{"compound": "HfMoSn2Se8", "system": "2D sheet", "method": "DFT-PBEsol", "density of electronic states g(E) within roughly 0.4 eV on either side of the Fermi level [states/eV per atom]": 0.463}
{"compound": "(10-10)-oriented AuCuSn2 surface", "space_group": "No. 164", "system": "11.0 Å thick", "method": "DFT-PBEsol", "work function φ [eV]": 4.38}
{"compound": "Pd3Se2", "space_group": "No. 63", "method": "optB86b-vdW", "density of electronic states g(E) within roughly 0.4 eV on either side of the Fermi level [states/eV per atom]": 0.625}
{"compound": "Na3HF2", "space_group": "P-3m1", "method": "SevenNet-l3i5 (machine-learned potential)", "average volume per atom [Å3/atom]": 13.2}
{"compound": "Ti4ZnN2", "space_group": "No. 63", "system": "neutral antisite Zn on the Ti sublattice (14-fold site), periodic cell with 42 atoms", "method": "vdW-DF3-opt1", "density of electronic states g(E) within roughly 0.4 eV on either side of the Fermi level [states/eV per atom]": 0.498}
{"compound": "titanium orthosilicate (TiSiO4)", "space_group": "No. 186", "system": "(10-10) slab, 4.8 Å thick", "method": "DFT-HSE06", "mean distance to the closest neighbouring atom [Å]": 1.640, "vertical distance between the film's topmost and bottommost nuclei [Å]": 3.991, "shortest nearest-neighbor distance [Å]": 1.525}
{"compound": "Cu3ScIn2O6", "space_group": "No. 12", "method": "AM05", "heat of formation [eV/atom]": -1.48}
{"compound": "Ta3MoRh2Co2", "space_group": "No. 42", "method": "DFT-PBEsol", "average bond length from Ta to its 12 closest atoms [Å]": 2.731}
{"compound": "Au4Ag4Sn", "space_group": "I4/mmm", "system": "(110) surface, 18.9 Å film", "method": "PET-OMat-S (machine-learned potential)", "surface energy per unit area [J/m²]": 0.91}
{"compound": "MgCuIn4", "space_group": "No. 140", "method": "DFT-r2SCAN", "lattice parameter a [Å]": 6.887, "c-axis lattice parameter [Å]": 11.20}
{"compound": "ScZrN2", "space_group": "No. 166", "method": "DFT-r2SCAN", "heat of formation [eV/atom]": -2.11}
{"compound": "(100)-oriented Hf2NiSi2 surface", "space_group": "No. 127", "system": "9.2 Å thick", "method": "HISS", "computed band gap [eV]": 0.00}
{"compound": "HfTa2C2", "space_group": "No. 71", "method": "HSE03", "density of electronic states g(E) within roughly 0.4 eV on either side of the Fermi level [states/eV per atom]": 0.265}
{"compound": "Cs2NaTlF6", "space_group": "No. 225", "system": "F-site O, 16.7% O doping", "method": "DFT (LDA)", "net magnetic moment of the simulation cell (spin only) [μB]": 1, "maximum atom-resolved spin moment [μB]": 0.832}
{"compound": "potassium nitrite (KNO2)", "space_group": "No. 14", "system": "(001) slab, 10.1 Å thick", "method": "HSE12s", "electron affinity [eV]": 1.62}
{"compound": "Pb3Sn3S2Se4", "space_group": "No. 164", "method": "HISS", "computed E_g^dir [eV]": 0.283}
{"compound": "InGa6P2As5", "space_group": "No. 44", "method": "DFT-r2SCAN", "lattice parameter a [Å]": 4.000, "lattice parameter b [Å]": 4.006, "c-axis lattice parameter [Å]": 39.79}
{"compound": "(001)-oriented CoPt surface", "space_group": "No. 129", "system": "7.2 Å thick", "method": "DFT-PBEsol", "remark": "doubtful", "net spin moment [Bohr magnetons per atom]": 1.05}
{"compound": "dimolybdenum carbide (Mo2C)", "space_group": "No. 58", "system": "neutral missing C atom, periodic cell with 24 atoms", "method": "DFT-r2SCAN", "mean radial shift ⟨Δr⟩ of the defect's first neighbours (negative if inward) [Å]": -0.041, "maximum change in position of a host atom [Å]": 0.060}
{"compound": "Ir2AuTe4", "space_group": "No. 227", "system": "neutral missing Ir atom, periodic cell with 56 atoms", "method": "DFT-PBEsol", "density of electronic states g(E) within roughly 0.4 eV on either side of the Fermi level [states/eV per atom]": 0.422}
{"compound": "InSb3Te6", "space_group": "No. 6", "method": "DFT (LDA)", "computed band gap [eV]": 0.00}
{"compound": "(101)-oriented MgHf4Zr5 surface", "space_group": "No. 123", "system": "9.3 Å thick", "method": "DFT-PBEsol", "surface energy per unit area [J/m²]": 1.83}
{"compound": "PdNiAuIn2", "space_group": "P3m1", "system": "(11-20) surface, 6.6 Å film", "method": "DFT-PBEsol", "surface energy per unit area [J/m²]": 1.03}
{"compound": "(11-20)-oriented MgBeZn2Te4 surface", "space_group": "No. 156", "system": "4.2 Å thick", "method": "DFT-r2SCAN", "computed band gap [eV]": 3.34}
{"compound": "PbCd2ZnSe4", "space_group": "Cm", "system": "(010) surface, 4.2 Å film", "method": "N12", "remark": "doubtful: it includes the strain energy of another functional's geometry", "surface energy per unit area [J/m²]": 0.10}
{"compound": "(001)-oriented ordered Mg0.5Zn0.5SiO3 surface", "space_group": "No. 15", "system": "7.4 Å thick", "method": "DFT-r2SCAN", "surface energy per unit area [J/m²]": 1.52}
{"compound": "Y2GaTe", "space_group": "No. 15", "system": "Ga-site Al, substitution level 1/10", "method": "PET-OMat-S (machine-learned potential)", "substitution energy E_sub [eV]": 0.43}
{"compound": "RhNiP", "space_group": "P4/nmm", "system": "(100) surface, 6.9 Å film", "method": "HISS", "remark": "doubtful: it includes the strain energy of another functional's geometry", "surface energy per unit area [J/m²]": 2.00}
{"compound": "(001)-oriented ScBN2 surface", "space_group": "No. 12", "system": "4.9 Å thick", "method": "rev-vdW-DF2", "work function φ [eV]": 4.85}
{"compound": "Hf4AuGaN2", "space_group": "No. 187", "method": "DFT-PBEsol", "elastic constant C33 [GPa]": 305.8, "elastic constant C44 [GPa]": 102.5, "Poisson's ratio (Hill)": 0.272, "longitudinal wave velocity of the polycrystalline aggregate [km/s]": 4.752, "polycrystalline transverse sound velocity [km/s]": 2.661, "θ_D^el [K]": 354.8}
{"compound": "TaTe3", "space_group": "No. 11", "system": "neutral native Ta interstitial, periodic cell with 32 atoms", "method": "r2SCAN+D3(BJ)", "computed energy of the lowest unoccupied state relative to the highest occupied state [eV]": 0.000}
{"compound": "Ca2YGa6", "system": "(10-10)-oriented slab, ~13 Å slab cut parallel to {11-20} of the hexagonal parent structure, with Sc occupying the outermost Ca sites", "method": "HSE12s+SOC", "computed band gap [eV]": 0.00}